Computed values

| formula | space group | system | method | remark | result |
|---|---|---|---|---|---|
| RbIrH2Cl8 | P-1 | - | r2SCAN+rVV10 | - | mean Bader charge (Rb) 0.89 e; mean Bader charge (Ir) 1.39 e; mean Bader charge (H) 0.38 e; mean Bader charge (Cl) -0.38 e |
| tetragonal Co2 Fe2 Ge1 Si1 V2 | P-4m2 | - | DFT (r2SCAN) | - | electrons per atom (filled shells, Ge 4s) 1.4; band centre from the Fermi level (filled shells, Ge 4s) -10.47 eV; electrons per atom (filled shells, Ge 4p) 3.3; band centre from the Fermi level (filled shells, Ge 4p) -4.81 eV; electrons per atom (filled shells, Si 3p) 3.2; band centre from the Fermi level (filled shells, Si 3p) -4.74 eV |
| rhombohedral Ce1 Cl6 K1 Li2 | R3 | - | r2SCAN+U | - | site moments (Ce) 0.99 μB |
| Na2PO3F | P212121 | - | DFT (r2SCAN) | - | r2SCAN gap without the coupling 5.45 eV |
| orthorhombic Si2 Sn2 Zr5 | Cmce | - | DFT (r2SCAN) | - | volume 21 Å³/atom |
| cubic Au1 Mn1 Zn2 | Fm-3m | - | DFT (r2SCAN) | elastically unstable | elastic constant (C11) 119 GPa; elastic constant (C12) 122 GPa; elastic constant (C44) 82.7 GPa |
| MgMnCl4 | R-3m | - | r2SCAN+U+rVV10 | - | hole mass (in the ab plane) 1.9 m_e |
| Zn2CoF6 | R3 | - | r2SCAN+U | - | electron density of states mass 0.50 m_e; effective density of conduction states at 300 K 9e+18 per cm³; distance to the next conduction band of its spin 0.51 eV; hole density of states mass 28 m_e; effective density of valence states at 300 K 3.8e+21 per cm³; distance to the next valence band of its spin 0.01 eV |
| orthorhombic Ag2 Nb1 Rb1 Se4 | Ama2 | - | r2SCAN+rVV10 | - | formation energy -0.8 eV/atom |
| orthorhombic Ca6 Ge1 In5 | Cmmm | - | DFT (r2SCAN) | - | colour CIELAB (L*) 82; colour CIELAB (a*) 5; colour CIELAB (b*) 6; colour CIELAB (C*) 8 |
| C8H10N2OS | P-1 | - | r2SCAN+rVV10 shifted to the HSE06 gap | - | onset of direct absorption at 1 per μm 4.44 eV; calculated onset above band gap 0.09 eV; onset of direct absorption at 10 per μm 4.48 eV; direct absorption at 589 nm 0.00 per μm; efficiency of an ideal solar cell 0.5 μm thick by direct absorption 0.0 % |
| Rb3MoO4 | Pmn21 | - | r2SCAN+U+rVV10 | - | electron mass (along c) 0.56 m_e; electron mass (along b) 0.62 m_e; electron mass (along a) 0.84 m_e |
| orthorhombic Ga7 Pt2 Y3 | Cmmm | - | DFT (r2SCAN) | - | absorption of a small sphere in water (400 to 700 nm) 19 μm²/μm³; absorption of a small sphere in water (700 to 1350 nm) 4.6 μm²/μm³ |
| La3Cu2AmO8 | P4mm | - | r2SCAN+U | - | mean Bader charge (La) 2.11 e; mean Bader charge (Cu) 0.94 e; mean Bader charge (Am) 2.18 e; mean Bader charge (O) -1.30 e |
| hexagonal Ag1 Au1 Ba2 Bi2 | P-6m2 | - | r2SCAN+rVV10 | - | absorption of a small sphere in water (400 to 700 nm) 15 μm²/μm³; absorption of a small sphere in water (700 to 1350 nm) 2.0 μm²/μm³ |
| rhombohedral Fe1 Na3 O12 S3 | R-3 | - | r2SCAN+U | - | bulk modulus 45 GPa |
| NbMnRuSi | F-43m | - | DFT (r2SCAN) | - | absorption of a small sphere in water (400 to 700 nm) 5.0 μm²/μm³; absorption of a small sphere in water (700 to 1350 nm) 0.56 μm²/μm³ |
| orthorhombic H5 Lu1 Os1 | Cmcm | - | DFT (r2SCAN) | - | energy above hull 0.0 meV/atom; cohesive energy 3.90 eV/atom; density 10.58 g/cm³; formation energy with spin-orbit coupling -0.444 eV/atom |
| Ba2Mn2PO3F7 | P21/c | - | r2SCAN+U shifted to the HSE06 gap | - | refractive index at long wavelengths 1.56; electronic permittivity 2.43; refractive index at 589 nm 1.57; birefringence at long wavelengths 0.021; birefringence at 589 nm 0.022; Abbe number 76 |
| Ag5Ga2Sn2 | P-1 | 119Sn Mössbauer spectrum | DFT (r2SCAN) | - | isomer shift against CaSnO3 or SnO2 (Sn) 2.61 mm/s; quadrupole splitting (Sn) 0.97 mm/s; field gradient Vzz (Sn) -11.6 ×10²¹ V/m²; field gradient's asymmetry (Sn) 0.18 |
| cubic As1 Cu3 S4 | P-43m | - | DFT (r2SCAN) | - | band centre from the Fermi level (filled shells, S 3p) -4.33 eV |
| orthorhombic Au6 Pd5 Pt1 | Immm | - | DFT (r2SCAN) | - | plasma frequency 5.91 eV; rms Fermi velocity 7.00 ×10⁵ m/s; resistivity times mean free path 11.1 ×10⁻¹⁶ Ω m²; lowest plasma frequency 5.85 eV; highest plasma frequency 6.00 eV; resistivity times mean free path along best axis 10.0 ×10⁻¹⁶ Ω m² |
| orthorhombic Pd1 Ti2 Zn3 | Cmmm | - | DFT (r2SCAN) | - | formation energy -0.3 eV/atom |
| orthorhombic Bi1 Cu1 O3 | Pnma | - | DFT (r2SCAN) | - | electrons per atom (filled shells, O 2p) 5.0; band centre from the valence band top (filled shells, O 2p) -2.90 eV |